Simulation summary

According to DFT (LDA), B2 MnNi in Pm-3m (uniaxial ε_[110] = +1.6%, ε⊥ = 0) has a density of states within about 0.2 eV of the Fermi level of 0.788 states/eV per atom, a mean Fermi velocity of 3.275 10⁵ m/s, a spin polarisation near the Fermi level of -64.69 %, a largest spin moment on one atom of 3.373 μB, an energy relative to the unstrained cell of 2.780 meV/atom and a uniaxial stress, positive in tension of 4.825 GPa.

According to rSCAN, cubic InAg2Ca in Fm-3m (at 3 gigapascals) has a density of states within about 0.2 eV of the Fermi level of 0.410 states/eV per atom and a mean Fermi velocity of 8.333 10⁵ m/s.

At the DFT-HSE06 level, monoclinic PtNb2Ta2 in Cm shows a density of states within about 0.2 eV of the Fermi level of 0.629 states/eV per atom.

According to WC, tetragonal NiTiZr2 in P4mm has a density of states within about 0.2 eV of the Fermi level of 0.974 states/eV per atom and a mean Fermi velocity of 2.535 10⁵ m/s.

At the r2SCAN+rVV10 level, orthorhombic VP in Cmcm shows a density of states within about 0.2 eV of the Fermi level of 0.634 states/eV per atom and a mean Fermi velocity of 2.942 10⁵ m/s.

According to WC, cubic SnCu4Ni in F-43m has a density of states within about 0.2 eV of the Fermi level of 0.580 states/eV per atom.

At the SOGGA level, tetragonal CuNiZrSi2 in I-4m2 (ε_[100] = -2.4%, uniaxial) shows a density of states within about 0.2 eV of the Fermi level of 0.286 states/eV per atom, an energy relative to the unstrained cell of 4.812 meV/atom and a uniaxial stress, positive in tension of -4.561 GPa.

According to DFT (LDA), rhombohedral Au3Co in R-3m has a density of states within about 0.2 eV of the Fermi level of 0.945 states/eV per atom, a mean Fermi velocity of 3.632 10⁵ m/s, a spin polarisation near the Fermi level of -68.23 % and a largest spin moment on one atom of 1.755 μB.

According to WC, tetragonal Au3Ni in P4/mmm has a density of states within about 0.2 eV of the Fermi level of 0.624 states/eV per atom and a mean Fermi velocity of 4.286 10⁵ m/s.

At the AM05 level, rhombohedral Cu4MgS3Te2 in R3m shows a density of states within about 0.2 eV of the Fermi level of 0.752 states/eV per atom.

At the r2SCAN+rVV10 level, orthorhombic InMg3Ni2Rh2 in Fmmm shows a density of states within about 0.2 eV of the Fermi level of 0.218 states/eV per atom.

According to WC, cubic GaZr6Sb in Pm-3 has a density of states within about 0.2 eV of the Fermi level of 1.336 states/eV per atom.

At the optB88-vdW level, hexagonal CuPtW in P-6m2 shows a density of states within about 0.2 eV of the Fermi level of 0.429 states/eV per atom, a mean Fermi velocity of 5.250 10⁵ m/s, a Drude plasma energy (mean over directions) of 5.234 eV, a Drude plasma energy (in the basal plane) of 3.998 eV, a Drude plasma energy (along c) of 7.086 eV and a resistivity times mean free path, ρλ (mean over directions) of 11.69 10⁻¹⁶ Ω m².

According to sX-LDA, cubic AlAgPdHf in F-43m has a density of states within about 0.2 eV of the Fermi level of 0.308 states/eV per atom and a mean Fermi velocity of 6.374 10⁵ m/s.

At the r2SCAN+D3(BJ)-ATM level, monoclinic Cu2Pd in C2/m (ε_[100] = +2.4%, uniaxial) shows a density of states within about 0.2 eV of the Fermi level of 0.326 states/eV per atom, an energy relative to the unstrained cell of 1.987 meV/atom and a uniaxial stress, positive in tension of 2.286 GPa.

According to BEEF-vdW, cubic GaRhRuZr in F-43m ([110], [001] shear strain component = +1.12%) has a density of states within about 0.2 eV of the Fermi level of 0.108 states/eV per atom, an energy relative to the unstrained cell of 0.519 meV/atom and a shear stress of 0.967 GPa.

At the HISS level, VPd3 in Pm-3m (+1.5% uniaxial strain along [111]) (remark: not the ground state) shows a density of states within about 0.2 eV of the Fermi level of 0.457 states/eV per atom, a spin polarisation near the Fermi level of -54.59 % and a largest spin moment on one atom of 2.587 μB.

According to DFT-r2SCAN, monoclinic TiMoSiGe3 in C2 ((010) biaxial strain, ε = -2.25%) has a density of states within about 0.2 eV of the Fermi level of 0.290 states/eV per atom, an energy relative to the unstrained cell of 17.31 meV/atom and a mean in-plane stress, positive in tension of -8.976 GPa.

According to DFT-HSE06, SrTa2Pt2 in I4/mmm has a density of states within about 0.2 eV of the Fermi level of 0.396 states/eV per atom.

According to MS2, tetragonal PtTiZr in P4/nmm has a density of states within about 0.2 eV of the Fermi level of 0.606 states/eV per atom.

According to OFR2, trigonal WTa2SiC4 in P3m1 (+1.6% (0001) biaxial strain, out-of-plane dimension fixed) has a density of states within about 0.2 eV of the Fermi level of 0.509 states/eV per atom, an energy relative to the unstrained cell of 8.590 meV/atom and a mean in-plane stress, positive in tension of 6.888 GPa.

According to DFT-HSE06, cubic Ni4PdCr in F-43m (fixed WPdNi4 cell) has a density of states within about 0.2 eV of the Fermi level of 0.436 states/eV per atom, a spin polarisation near the Fermi level of -48.31 % and a largest spin moment on one atom of 3.755 μB.

According to MN15-L, monoclinic Al3V2 in C2/m (ε_[001] = -1%, uniaxial) has a density of states within about 0.2 eV of the Fermi level of 0.324 states/eV per atom.

At the HISS level, tetragonal AlRu3Mo4 in P4/mmm shows a density of states within about 0.2 eV of the Fermi level of 0.633 states/eV per atom.